Formula, Space group, Functional, Principal EFG component Vzz at the Al site [×10²¹ V/m²], ηQ(Al), Size of the Al NMR quadrupolar coupling CQ [MHz], Highest-frequency Al NQR line [MHz]
Ta6AlC3S6, #12, r²SCAN, 0.07, 0.38, 0.232, 0.068